Simulation summary

gas-phase dissociation In(C5Me5)Me → In(C5Me5) + CH3 / ωB97M-V//ωB97X-D3(BJ) (remark: not checked against measurements) / bond dissociation energy at 0 K: 0.33 eV
reaction MoHCl4(g) → MoCl4(g) + H(g) / CCSD(T)//ωB97X-D3(BJ) (remark: not checked against measurements) / bond dissociation energy at 0 K: 1.34 eV
gas-phase dissociation Rh(CO)(CNMe) → Rh(CO) + CNMe, CNMe: methyl isocyanide / ωB97M-V//ωB97X-D3(BJ) (remark: not checked against measurements) / bond dissociation energy at 0 K: 1.66 eV
reaction CBr2I(g) → CBr2(g) + I(g) / PBE0-D3(BJ)//ωB97X-D3(BJ) (remark: not checked against measurements) / bond dissociation energy at 0 K: 1.94 eV
reaction AlBrI(g) → AlI(g) + Br(g) / B2GP-PLYP-D3(BJ)//ωB97X-D3(BJ) (remark: not checked against measurements) / bond dissociation energy at 0 K: 2.42 eV
loss of OH from AsH2(OH) to give AsH2 in the gas phase / ωB97M-V//ωB97X-D3(BJ) (remark: not checked against measurements) / bond dissociation energy at 0 K: 3.24 eV
loss of NH3 from NiCl2(NH3) to give NiCl2 in the gas phase / PBE0-D3(BJ)//ωB97X-D3(BJ) (remark: not checked against measurements) / bond dissociation energy at 0 K: 1.20 eV
reaction InF2I(g) → InF2(g) + I(g) / PBE0-D3(BJ)//ωB97X-D3(BJ) (remark: not checked against measurements) / bond dissociation energy at 0 K: 2.57 eV
the gas-phase dissociation InCl(OH)2 → In(OH)2 + Cl / r2SCAN-D4//ωB97X-D3(BJ) (remark: not checked against measurements) / bond dissociation energy at 0 K: 3.68 eV
reaction TaCl4I(g) → TaCl4(g) + I(g) / ωB97M-V//ωB97X-D3(BJ) (remark: not checked against measurements; includes a large, rough spin-orbit shift) / bond dissociation energy at 0 K: 1.93 eV
gas-phase dissociation LaHEt2 → LaHEt + C2H5 / PBE0-D3(BJ)//ωB97X-D3(BJ) (remark: not checked against measurements) / bond dissociation energy at 0 K: 2.59 eV
gas-phase dissociation InMe(OH) → InMe + OH / PBE0-D3(BJ)//ωB97X-D3(BJ) (remark: not checked against measurements) / bond dissociation energy at 0 K: 2.42 eV
reaction TiBr(g) → Ti(g) + Br(g) / CCSD(T)//ωB97X-D3(BJ) (remark: not checked against measurements; includes a large, rough spin-orbit shift; a ground state's spin is unsure) / bond dissociation energy at 0 K: 3.57 eV
gas-phase dissociation ZrCpMe → ZrCp + CH3 / ωB97M-V//ωB97X-D3(BJ) (remark: not checked against measurements; a ground state's spin is unsure) / bond dissociation energy at 0 K: 3.11 eV
loss of OAc from Al(OAc)3 to give Al(OAc)2 in the gas phase / B2GP-PLYP-D3(BJ)//ωB97X-D3(BJ) (remark: not checked against measurements) / bond dissociation energy at 0 K: 5.97 eV
gas-phase dissociation EtCOOH → CH3CHC(O)OH + H, parent molecule: propionic acid / r2SCAN-D4//ωB97X-D3(BJ) (remark: not checked against measurements) / bond dissociation energy at 0 K: 3.68 eV